CsKCaH4 [I4mm] was studied in r²SCAN, where its low-frequency dielectric constant equals 12.
scandium tantalate [P21/c] was studied in r²SCAN, where its ⟨dNN⟩ (Ta site, 6-fold coordination) equals 1.988 Å.
Within rVV10, In2SSe2 [R-3m] is found to have a ΔHf of -0.5 eV per atom.
SrCaMgPAs [Cmc21] (at 0.5 GPa) was studied in HSE, where its calculated band gap equals 1.8 eV.
Within evGW0@PBEsol, YHBr2 [P63/mmc] is found to have a calculated min. direct gap of 5.529 eV.
TaIr3 [P63/mmc] (on the lattice of TaNi3) was studied in r²SCAN+rVV10, where its calculated band gap equals 0.0 eV.
Within LDA, Li2TlPO4 [I-42m] is found to have an average electronic part of the relative permittivity of 3.708, a polarization-averaged long-wavelength refractive index of 1.926 and a birefringence (ne − no) of -0.020.
Within r²SCAN, Ca4N2ClI [R-3m] (+2.4% biaxial strain in the (11-20) plane, other dimensions held) is found to have an energy relative to the unstrained structure of 10.07 meV/atom and an average in-plane normal stress (+ tensile, − compressive) of 3.034 GPa.